Simulation summary

formula & symmetry & method & heat of formation [eV/atom] \\
\hline
phenacite-type LiZnAsO4 & - & r²SCAN & -1.77 \\
LiAuIn2Se4 & I-42m & r²SCAN+rVV10 & -0.67 \\
Gd4B4O11F2 & C2/c & r²SCAN & -3.38 \\
KAgHfS3 & P21/m & r²SCAN & -1.37 \\
Ba6RhSe2I3 & C2/m & r²SCAN+rVV10 & -1.67 \\
La2Fe7 & R-3m, no. 166 & r²SCAN & 0.14 \\
Tm6Zn23 & Fm-3m, no. 225 & r²SCAN & -0.35 \\
K3AlSb2 & Ibam & r²SCAN+rVV10 & -0.56 \\
Sc2PBr2 & P-3m1, no. 164 & r²SCAN+rVV10 & -1.88 \\
Li4Fe3GaO8 & R-3m, no. 166 & r²SCAN+U & -2.00 \\
MgIr2Al3 & Cmmm & r²SCAN & -0.72 \\
YbMn2Sb2 & P-3m1, no. 164 & r²SCAN+rVV10 & -0.61 \\